First-principles data

Crystal & System & Method & Remark & Result \\
\hline
amorphous InGaZnO4 (cooled at 270 K/ps) & Zn atom (bonded to 4 O; to 5 O without the defect; 3.91 Å from the defect) at an O vacancy (charge 0; the missing O was bonded to 2 In and 1 Ga; nearest metals Ga at 1.6 Å, In at 1.7 Å, In at 2.5 Å, In at 3.5 Å and In at 3.5 Å) & r2SCAN & such values missed their lab check; a learned potential made the glass & C_Q(⁶⁷Zn) 27.4 MHz; quadrupolar asymmetry parameter η$_Q$ 0.40 \\
amorphous ternary oxide containing indium and zinc in a mole ratio of 1 to 3 & Zn atom (bonded to 4 O at 1.93 to 2.08 Å), undefected host, quenched structure no. 2 & HSE06 on r²SCAN geometries & such values missed their lab check; a learned potential made the glass; the sign means little, as η is near 1 & C_Q(⁶⁷Zn) -21.9 MHz \\
amorphous InGaZnO_x (In/Ga/Zn molar ratio 1/1/4) & Zn atom (bonded to 4 O; to 5 O without the defect; 2.07 Å from the defect) at an O vacancy holding one H (charge -1; as H on metal; the missing O was bonded to 1 Ga and 2 Zn; nearest metals Zn at 1.6 Å, Zn at 1.7 Å, Zn at 2.1 Å, Zn at 2.2 Å and Zn at 3.3 Å) & HSE06 on r²SCAN geometries & such values missed their lab check; a learned potential made the glass; it may ionize in a larger cell; metals trap two of the electrons, and in HSE06 such forms are almost never as stable as charge +1; includes a lasting rearrangement of the glass & C_Q(⁶⁷Zn) 33.4 MHz \\
amorphous In-Ga-Zn oxide (In:Ga:Zn = 1:3:6) & Zn atom (bonded to 4 O at 1.86 to 2.28 Å), defect-free, quenched sample 1 & r2SCAN & such values missed their lab check; a learned potential made the glass & C_Q(⁶⁷Zn) 44.3 MHz; quadrupolar asymmetry parameter η$_Q$ 0.41 \\
amorphous InGaZnO_x (In/Ga/Zn molar ratio 5/1/6) & Zn atom (bonded to 4 O; to 5 O without the defect; 3.97 Å from the defect) at an O vacancy holding one H (charge +1; as H on metal; the missing O was bonded to 1 In, 1 Ga and 2 Zn; nearest metals Zn at 1.9 Å, In at 2.0 Å, Ga at 2.9 Å, Zn at 3.5 Å and Zn at 3.6 Å) & LAK on r²SCAN geometries & such values missed their lab check; a learned potential made the glass; includes a lasting rearrangement of the glass & C_Q(⁶⁷Zn) 26.5 MHz \\
amorphous InGaZnO_x (In/Ga/Zn molar ratio 4/2/3) & Zn atom (bonded to 4 O at 1.91 to 2.12 Å), undefected host, quenched structure no. 5 & HSE06 on r²SCAN geometries & such values missed their lab check; a learned potential made the glass & C_Q(⁶⁷Zn) 28.5 MHz \\
amorphous ternary oxide containing gallium and zinc in a mole ratio of 1 to 5 & Zn atom (bonded to 4 O; 3.64 Å from the defect) at an O vacancy (charge 0; the missing O was bonded to 2 Ga and 1 Zn; nearest metals Ga at 1.4 Å, Ga at 1.6 Å, Zn at 1.7 Å, Zn at 3.3 Å and Zn at 3.4 Å) & HSE06 on r²SCAN geometries & such values missed their lab check; a learned potential made the glass & C_Q(⁶⁷Zn) 21.9 MHz \\
amorphous InGaZnO_x (In/Ga/Zn molar ratio 1/1/2) & Zn atom (bonded to 4 O; 2.47 Å from the defect) at an O vacancy holding two H (charge +2; as one H on metal and a hydroxyl; the missing O was bonded to 2 In and 2 Zn; nearest metals In at 2.0 Å, Zn at 2.5 Å, In at 2.8 Å, Zn at 3.1 Å and Zn at 3.5 Å) & r2SCAN & such values missed their lab check; a learned potential made the glass & C_Q(⁶⁷Zn) 23.1 MHz; quadrupolar asymmetry parameter η$_Q$ 0.24 \\
amorphous InGaZnO_x (In/Ga/Zn molar ratio 2/1/2) & Zn atom (bonded to 4 O; 3.07 Å from the defect) at an O vacancy holding one H (charge -1; as H on metal; the missing O was bonded to 2 In, 1 Ga and 1 Zn; nearest metals Zn at 1.9 Å, In at 2.0 Å, In at 2.5 Å, Ga at 2.6 Å and Zn at 3.2 Å) & r2SCAN & such values missed their lab check; a learned potential made the glass; metals trap two of the electrons, and in HSE06 such forms are almost never as stable as charge +1; the sign means little, as η is near 1 & C_Q(⁶⁷Zn) 17.8 MHz; quadrupolar asymmetry parameter η$_Q$ 0.95 \\
amorphous In-Ga-Zn oxide (In:Ga:Zn = 1:3:2) & Zn atom (bonded to 4 O; 3.55 Å from the defect) at an O vacancy holding two H (charge +2; as one H on metal and a hydroxyl; the missing O was bonded to 2 Ga and 1 Zn; nearest metals Ga at 1.9 Å, Ga at 2.0 Å, Zn at 2.9 Å, Ga at 3.3 Å and Ga at 3.3 Å) & HSE06 on r²SCAN geometries & such values missed their lab check; a learned potential made the glass & C_Q(⁶⁷Zn) -35.4 MHz \\
amorphous InGaZnO_x (In/Ga/Zn molar ratio 2/1/1) & Zn atom (bonded to 4 O at 1.92 to 2.04 Å), undefected host, quenched structure no. 4 & r²SCAN with semicore states & such values missed their lab check; a learned potential made the glass & C_Q(⁶⁷Zn) -20.9 MHz \\
amorphous ternary oxide containing indium and zinc in a mole ratio of 1 to 5 & Zn atom (bonded to 4 O at 1.89 to 2.31 Å), undefected host, quenched structure no. 2 & r²SCAN with semicore states & such values missed their lab check; a learned potential made the glass; the sign means little, as η is near 1 & C_Q(⁶⁷Zn) 37.6 MHz \\
amorphous InGaZnO_x (In/Ga/Zn molar ratio 5/1/3) & Zn atom (bonded to 4 O; 3.78 Å from the defect) at an O vacancy holding one H (charge +1; as H on metal; the missing O was bonded to 2 In and 2 Zn; nearest metals Zn at 1.7 Å, In at 2.5 Å, In at 2.7 Å, Zn at 2.8 Å and Ga at 3.1 Å) & LAK on r²SCAN geometries & such values missed their lab check; a learned potential made the glass; includes a lasting rearrangement of the glass & C_Q(⁶⁷Zn) 14.2 MHz \\